Formula; Case; Functional; Remark; Result
amorphous InZnO_x (In/Zn = 1/3); "O atom (bonded to 1 In and 3 Zn; to 1 In and 4 Zn without the defect; 3.19 Å from the defect) at an O vacancy holding two H (charge 0; as two H on metals; the missing O was bonded to 1 In and 3 Zn; nearest metals In at 2.0 Å, Zn at 2.1 Å, Zn at 2.1 Å, Zn at 2.3 Å and In at 3.3 Å)"; HSE06 on r2SCAN geometries; "such values missed their lab check; a learned potential made the glass"; ¹⁷O NMR quadrupolar coupling parameter C_Q 2.93 MHz
a-InGaZnO (In:Ga:Zn = 3:1:1); O atom (bonded to 3 In and 1 Zn at 1.92 to 2.28 Å), quenched structure 6, no defects; LAK on r2SCAN geometries; "such values missed their lab check; a learned potential made the glass"; ¹⁷O NMR quadrupolar coupling parameter C_Q -1.02 MHz
amorphous In-Ga oxide (In:Ga = 2:1); "O atom (bonded to 3 In and 1 Ga; 3.72 Å from the defect) at interstitial H (charge +1; as a hydroxyl; nearest metals In at 2.5 Å, In at 2.7 Å, Ga at 2.7 Å, In at 2.7 Å and In at 2.9 Å)"; HSE06 on r2SCAN geometries; "such values missed their lab check; a learned potential made the glass"; ¹⁷O NMR quadrupolar coupling parameter C_Q -2.65 MHz
a-InGaZnO (In:Ga:Zn = 5:1:3); "O atom (bonded to 3 In and 1 Ga; 3.95 Å from the defect) at interstitial H (charge +1; as a hydroxyl; nearest metals In at 2.5 Å, In at 2.6 Å, Zn at 2.6 Å, In at 2.7 Å and Zn at 2.7 Å)"; HSE06 on r2SCAN geometries; "such values missed their lab check; a learned potential made the glass"; ¹⁷O NMR quadrupolar coupling parameter C_Q 1.41 MHz
amorphous InZnO_x (In/Zn = 1/2); "O atom (bonded to 1 In and 3 Zn; 3.62 Å from the defect) at an O vacancy (charge 0; the missing O was bonded to 3 In and 2 Zn; nearest metals Zn at 1.6 Å, In at 1.9 Å, In at 2.4 Å, Zn at 2.4 Å and In at 2.7 Å)"; HSE06 on r2SCAN geometries; "such values missed their lab check; a learned potential made the glass; includes a lasting rearrangement of the glass"; ¹⁷O NMR quadrupolar coupling parameter C_Q 3.43 MHz
amorphous In-Ga-Zn oxide (In:Ga:Zn = 1:4:1); "O atom (neighbours Ga at 1.87 Å (which has 5 O), Ga at 1.89 Å (5 O), In at 2.14 Å (6 O); 2.59 Å from the defect) at an O vacancy holding one H (charge -1; as H on metal; the missing O was bonded to 2 Ga; nearest metals Ga at 1.9 Å, Ga at 2.3 Å, Zn at 2.6 Å, Ga at 2.9 Å and Zn at 3.0 Å)"; LAK on r2SCAN geometries; "such values missed their lab check; a learned potential made the glass; metals trap two of the electrons, and in HSE06 such forms are almost never as stable as charge +1"; "¹⁷O NMR quadrupolar coupling parameter C_Q 3.60 MHz; electric field gradient asymmetry parameter 0.64"
a-InGaZnO (In:Ga:Zn = 10:1:1); "O atom (bonded to 3 In; 3.35 Å from the defect) at interstitial H (charge -1; as H on metal; nearest metals In at 1.9 Å, In at 2.0 Å, Zn at 2.5 Å, In at 3.0 Å and In at 3.6 Å)"; r²SCAN; "such values missed their lab check; a learned potential made the glass; usually not the lowest form at this charge"; "¹⁷O NMR quadrupolar coupling parameter C_Q 5.03 MHz; electric field gradient asymmetry parameter 0.76"
a-InGaZnO (In:Ga:Zn = 2:1:3); "O atom (bonded to 1 In, 1 Ga and 1 Zn; 2.57 Å from the defect) at an O vacancy holding one H (charge -1; as H on metal; the missing O was bonded to 2 In and 1 Ga; nearest metals In at 1.9 Å, Ga at 1.9 Å, In at 2.4 Å, Zn at 2.6 Å and Zn at 3.3 Å)"; HSE06 on r2SCAN geometries; "such values missed their lab check; a learned potential made the glass; it may ionize in a larger cell; metals trap two of the electrons, and in HSE06 such forms are almost never as stable as charge +1"; ¹⁷O NMR quadrupolar coupling parameter C_Q 4.46 MHz
amorphous InGaO_x (In/Ga = 1/2); "O atom (bonded to 1 In and 2 Ga; 3.92 Å from the defect) at an O vacancy holding two H (charge 0; as two H on metals; the missing O was bonded to 2 In and 1 Ga; nearest metals Ga at 1.9 Å, Ga at 2.7 Å, In at 2.9 Å, Ga at 3.2 Å and In at 3.3 Å)"; HSE06 on r2SCAN geometries; "such values missed their lab check; a learned potential made the glass; the sign means little, as η is near 1"; ¹⁷O NMR quadrupolar coupling parameter C_Q 2.86 MHz
a-InGaZnO (In:Ga:Zn = 4:2:3); "O atom (bonded to 2 In and 1 Zn; 3.17 Å from the defect) at an O vacancy (charge 0; the missing O was bonded to 1 In, 1 Ga and 2 Zn; nearest metals Ga at 1.5 Å, Zn at 1.7 Å, Zn at 2.1 Å, In at 2.4 Å and Zn at 3.4 Å)"; r²SCAN; "such values missed their lab check; a learned potential made the glass"; "¹⁷O NMR quadrupolar coupling parameter C_Q 4.36 MHz; electric field gradient asymmetry parameter 0.58"
amorphous In-Ga-Zn oxide (In:Ga:Zn = 3:2:1); O atom (bonded to 2 Ga and 1 Zn at 1.86 to 1.93 Å), defect-free, quenched sample 7; LAK on r2SCAN geometries; "such values missed their lab check; a learned potential made the glass"; ¹⁷O NMR quadrupolar coupling parameter C_Q 4.57 MHz
a-InGaZnO (In:Ga:Zn = 2:1:2); "O atom (bonded to 1 In and 2 Zn; 2.99 Å from the defect) at an O vacancy (charge 0; the missing O was bonded to 2 In and 1 Zn; nearest metals In at 1.9 Å, Zn at 2.3 Å, Zn at 2.6 Å, In at 2.7 Å and Zn at 3.2 Å)"; LAK on r2SCAN geometries; "such values missed their lab check; a learned potential made the glass; it may ionize in a larger cell"; ¹⁷O NMR quadrupolar coupling parameter C_Q 4.79 MHz
amorphous InZnO_x (In/Zn = 1/5); "O atom (bonded to 5 Zn; 2.71 Å from the defect) at an O vacancy (charge 0; the missing O was bonded to 2 In and 2 Zn; nearest metals In at 1.5 Å, Zn at 2.0 Å, In at 2.5 Å, Zn at 2.5 Å and Zn at 3.3 Å)"; HSE06 on r2SCAN geometries; "such values missed their lab check; a learned potential made the glass; includes a lasting rearrangement of the glass"; ¹⁷O NMR quadrupolar coupling parameter C_Q -2.11 MHz
Ga2O3 in the amorphous phase; O atom (bonded to 3 Ga at 1.84 to 1.88 Å), quenched structure 7, no defects; r2SCAN with semicore states; "such values missed their lab check; a learned potential made the glass"; ¹⁷O NMR quadrupolar coupling parameter C_Q 5.74 MHz
a-InGaZnO (In:Ga:Zn = 2:3:1); "O atom (bonded to 2 In and 1 Ga; 2.92 Å from the defect) at an O vacancy (charge 0; the missing O was bonded to 1 In and 2 Ga; nearest metals In at 1.6 Å, Ga at 1.8 Å, Ga at 2.1 Å, In at 2.9 Å and In at 3.6 Å)"; LAK on r2SCAN geometries; "such values missed their lab check; a learned potential made the glass"; ¹⁷O NMR quadrupolar coupling parameter C_Q -4.41 MHz
a-InGaZnO (In:Ga:Zn = 1:2:1); O atom (bonded to 1 In, 1 Ga and 1 Zn at 1.88 to 2.07 Å), quenched structure 7, no defects; LAK on r2SCAN geometries; "such values missed their lab check; a learned potential made the glass"; ¹⁷O NMR quadrupolar coupling parameter C_Q 5.48 MHz
amorphous InZnO_x (In/Zn = 2/1); "O atom (bonded to 2 In and 2 Zn; 3.60 Å from the defect) at an O vacancy (charge +2; the missing O was bonded to 3 In and 1 Zn; nearest metals In at 2.3 Å, In at 2.5 Å, In at 2.6 Å, In at 2.8 Å and Zn at 2.9 Å)"; HSE06 on r2SCAN geometries; "such values missed their lab check; a learned potential made the glass; includes a lasting rearrangement of the glass"; ¹⁷O NMR quadrupolar coupling parameter C_Q -2.49 MHz
amorphous InGaO_x (In/Ga = 3/1); "O atom (bonded to 3 In; 3.54 Å from the defect) at interstitial H (charge -1; as H on metal; nearest metals In at 2.0 Å, In at 2.1 Å, In at 2.1 Å, In at 2.4 Å and In at 4.0 Å)"; HSE06 on r2SCAN geometries; "such values missed their lab check; a learned potential made the glass; usually not the lowest form at this charge"; ¹⁷O NMR quadrupolar coupling parameter C_Q 4.63 MHz
a-InGaZnO (In:Ga:Zn = 4:1:1); "O atom (bonded to 4 In; 3.99 Å from the defect) at interstitial H (charge +1; as a hydroxyl; nearest metals Zn at 2.4 Å, Ga at 2.5 Å, In at 2.6 Å, In at 2.8 Å and In at 2.9 Å)"; LAK on r2SCAN geometries; "such values missed their lab check; a learned potential made the glass"; ¹⁷O NMR quadrupolar coupling parameter C_Q 1.97 MHz
amorphous InZnO_x (In/Zn = 1/1); "O atom (bonded to 3 In and 1 Zn; 3.00 Å from the defect) at an O vacancy (charge +2; the missing O was bonded to 2 In and 2 Zn; nearest metals Zn at 2.1 Å, In at 2.3 Å, Zn at 2.5 Å, In at 3.0 Å and In at 3.6 Å)"; r²SCAN; "such values missed their lab check; a learned potential made the glass; includes a lasting rearrangement of the glass; the sign means little, as η is near 1"; "¹⁷O NMR quadrupolar coupling parameter C_Q 3.38 MHz; electric field gradient asymmetry parameter 0.97"
amorphous InGaZnO4 of low density (5.24 g/cm³); "O atom (bonded to 3 Ga; 2.83 Å from the defect) at an O vacancy with one H 2.5 Å away (charge -1; as H on metal; the missing O was bonded to 1 In and 2 Zn; the metals nearest to the vacant site are Zn at 1.2 Å, In at 1.9 Å, Zn at 2.8 Å, Ga at 3.1 Å and Ga at 3.4 Å)"; HSE06 on r2SCAN geometries; "such values missed their lab check; a learned potential made the glass; metals trap two of the electrons, and in HSE06 such forms are almost never as stable as charge +1"; ¹⁷O NMR quadrupolar coupling parameter C_Q 5.66 MHz
amorphous InGaO_x (In/Ga = 1/5); O atom (bonded to 2 Ga at 1.80 Å), quenched structure 8, no defects; r2SCAN with semicore states; "such values missed their lab check; a learned potential made the glass"; ¹⁷O NMR quadrupolar coupling parameter C_Q -6.25 MHz
amorphous Ga-Zn oxide (Ga:Zn = 1:5); "O atom (bonded to 1 Ga and 2 Zn; 2.91 Å from the defect) at an O vacancy holding one H (charge +1; as H on metal; the missing O was bonded to 1 Ga and 3 Zn; nearest metals Ga at 1.8 Å, Zn at 2.0 Å, Zn at 2.5 Å, Zn at 2.7 Å and Ga at 3.2 Å)"; LAK on r2SCAN geometries; "such values missed their lab check; a learned potential made the glass"; ¹⁷O NMR quadrupolar coupling parameter C_Q 3.75 MHz
amorphous In-Ga-Zn oxide (In:Ga:Zn = 5:1:6); O atom (bonded to 2 In and 1 Zn at 1.94 to 2.18 Å), defect-free, quenched sample 5; r2SCAN with semicore states; "such values missed their lab check; a learned potential made the glass"; ¹⁷O NMR quadrupolar coupling parameter C_Q 3.07 MHz